DFT results

In-site-doped InP (F-43m) with 3.1×10²⁰ Hg atoms per cm³ (1.56% of that sublattice), periodically repeated neutral impurity, at the pure host's r2SCAN+rVV10 lattice constants, SOC not included by DFT-r2SCAN (remark: the same calculation in HSE06 missed its lab check) → rise of the absorption edge (undoped host with as many holes in rigid bands) 0.214 eV, optical effective mass (undoped host with as many holes in rigid bands) 0.496 m_e, unscreened plasma energy (undoped host with as many holes in rigid bands) 0.923 eV
low-cristobalite SiO₂(101) carrying 4.9 single (Q³) SiOH groups per 100 Å², reaction Ga-O-H* + SiMe3(NMe2) → Ga-O-SiMe3* + HNMe2 (next cycle's ligand exchange; following O-H* + GaMe3 → O-GaMe2* + CH4 and then O-GaMe2* + H2O → O-GaMe(OH)* + CH4 and then O-GaMe(OH)* + H2O → O-Ga(OH)2* + CH4; the grafted Ga is bonded to one O and one OH of the surface), simulation cell of area 1.63 nm² by RPBE//r2SCAN+rVV10 (remark: not checked against measurements; includes a rearrangement of the surface; the starting surface has a lower form) → adsorption energy before reaction (negative if bound) -0.31 eV
P on In's site near the interface of Al2O3 on In-terminated InP(001), 0.4 Å into the InP from interface 1, the upper cation-terminated (001) face of InP against Al2O3, at a site bonded to 3 O + 2 P by DFT-HSE06 (remark: one site in one model; one charge is only metastable; a charge may be bound only by the small cell; this method missed its lab check; includes rebonding) → vertical level above valence band of InP (charge -1 to 0) 0.30 eV, relaxation energy after the vertical transition (charge -1 to 0) 1.70 eV, mass-weighted displacement ΔQ between the charge states (0/-1) 16.2 amu^½ Å
Ru/m-HfO₂(1̄11) (single adatom, clean surface) by DFT-PBEsol (remark: the same calculation in r2SCAN+rVV10 missed its lab check on metal adatoms; the adatom is metastable, as it's lower once it enters or rearranges the surface) → adsorption energy from the free atom (negative if bound) -3.633 eV